Computed values

La2O3 on SiO2 (both amorphous), Si atom (bonded to 4 O at 1.61 to 1.66 Å; 0.9 Å into the amorphous SiO2 from the interface) in a stack / r2SCAN ΔSCF on HSE06 geometries (remark: atoms' shifts narrowly missed their lab check; one small model of the interface; the frozen core made Si's shifts 12% too large in test molecules) / ΔE_B(Si 2p) referenced to the average line position inside the a-SiO2 layer -1.10 eV
SiO2 on Si(111), Si atom (bonded to 4 O at 1.58 to 1.75 Å; 2.3 Å from the defect's centre; 2.5 Å into the amorphous SiO2 from the interface) at interstitial H (charge +1; 1.2 Å into the amorphous SiO2 from the interface) in a stack / PBEsol ΔSCF on HSE06 geometries (remark: atoms' shifts narrowly missed their lab check; one small model of the interface; a lower structure may be missing; the frozen core made Si's shifts 12% too large in test molecules; includes this model's interface dipole) / silicon 2p core-electron binding energy relative to its average inside the Si with the defect absent 4.49 eV / initial-state contribution to the Si 2p core-level shift relative to the mean line position inside the defect-free Si 2.49 eV / core-hole relaxation contribution to the Si 2p photoelectron binding-energy shift, with zero at the mean line inside the defect-free silicon 2.00 eV